Simulation summary

VNi15Al4 (space group R-3m)
functional: DFT (r2SCAN)
maximum local magnetic moment: 0.31 μB
μ_0M: 0.14 T
magnitude of the spin polarization at the Fermi level: 71 %

Ca2TaMoO6 (space group P21/m)
functional: r2SCAN+U
maximum local magnetic moment: 1.62 μB
μ_0M: 0.00 T
energy of the lowest non-ferromagnetic order relative to the ferromagnetic state: -53 meV per magnetic atom

I₂Se₂V (space group No. 12)
functional: DFT (r2SCAN)
maximum local magnetic moment: 1.34 μB
μ_0M: 0.00 T
energy of the lowest non-ferromagnetic order relative to the ferromagnetic state: -35 meV per magnetic atom

NiO₆SeZn₂ (space group No. 146)
functional: r2SCAN+U
maximum local magnetic moment: 1.68 μB
μ_0M: 0.00 T
energy of the lowest non-ferromagnetic order relative to the ferromagnetic state: -1 meV per magnetic atom

Ge₂MnSe₄ (space group No. 12)
functional: r2SCAN+rVV10
maximum local magnetic moment: 4.40 μB
μ_0M: 0.00 T
energy of the lowest non-ferromagnetic order relative to the ferromagnetic state: -7 meV per magnetic atom

beryllium molybdenum oxide (Be₃₅MoO₃₆) (space group No. 156)
functional: r2SCAN0
remark: the magnetic order is undecided
maximum local magnetic moment: 1.92 μB
μ_0M: 0.09 T

Sr8CdMn3Ge8O4S24 (space group I-4)
functional: DFT (r2SCAN)
remark: the magnetic order is undecided
maximum local magnetic moment: 4.19 μB
μ_0M: 0.05 T
energy of the lowest non-ferromagnetic order relative to the ferromagnetic state: -8 meV per magnetic atom

Y-Co-Hg compound Y₁₂Co₅Hg (space group No. 71)
functional: DFT (r2SCAN)
maximum local magnetic moment: 1.53 μB
μ_0M: 0.00 T
magnitude of the spin polarization at the Fermi level: 0.00 %
energy of the lowest non-ferromagnetic order relative to the ferromagnetic state: -30 meV per magnetic atom

hafnium cobalt germanide (Hf₄CoGe) (space group No. 124)
functional: DFT (r2SCAN)
remark: the magnetic order is undecided
maximum local magnetic moment: 0.11 μB
μ_0M: 0.01 T
magnitude of the spin polarization at the Fermi level: 3 %
energy of the lowest non-ferromagnetic order relative to the ferromagnetic state: 1 meV per magnetic atom

ordered Ba₁.₇₅Ca₀.₂₅MnFeO₆ (space group No. 160)
functional: DFT (r2SCAN)
maximum local magnetic moment: 3.28 μB
μ_0M: 0.54 T
magnitude of the spin polarization at the Fermi level: 98 %
energy of the lowest non-ferromagnetic order relative to the ferromagnetic state: -15 meV per magnetic atom

FeP₁₈Sb₁₈Sc₃₅ (space group No. 156)
functional: DFT (r2SCAN)
remark: the magnetic order is undecided
maximum local magnetic moment: 3.25 μB
μ_0M: 0.03 T
magnitude of the spin polarization at the Fermi level: 1 %
energy of the lowest non-ferromagnetic order relative to the ferromagnetic state: 3 meV per magnetic atom

MnCo4Ga3 (space group Pmmm)
functional: DFT (r2SCAN)
maximum local magnetic moment: 3.34 μB
μ_0M: 0.63 T
magnitude of the spin polarization at the Fermi level: 46 %
energy of the lowest non-ferromagnetic order relative to the ferromagnetic state: 9 meV per magnetic atom

Ce-Au-Al compound CeAu₂Al₂ (space group No. 129)
functional: DFT (r2SCAN)
maximum local magnetic moment: 1.00 μB
μ_0M: 0.00 T
magnitude of the spin polarization at the Fermi level: 0.00 %
energy of the lowest non-ferromagnetic order relative to the ferromagnetic state: -12 meV per magnetic atom

La-Co-Pb compound La₆CoPb₂ (space group No. 38)
functional: DFT (r2SCAN)
maximum local magnetic moment: 1.52 μB
μ_0M: 0.00 T
magnitude of the spin polarization at the Fermi level: 0.00 %
energy of the lowest non-ferromagnetic order relative to the ferromagnetic state: -13 meV per magnetic atom

iron silicide (Fe₃₁Si) (space group No. 225)
functional: DFT (r2SCAN)
maximum local magnetic moment: 2.81 μB
μ_0M: 2.51 T
magnitude of the spin polarization at the Fermi level: 62 %
energy of the lowest non-ferromagnetic order relative to the ferromagnetic state: 79 meV per magnetic atom

nickel chromium sulfide (Ni₂CrS₄) (space group No. 74)
functional: DFT (r2SCAN)
maximum local magnetic moment: 2.56 μB
μ_0M: 0.22 T
magnitude of the spin polarization at the Fermi level: 69 %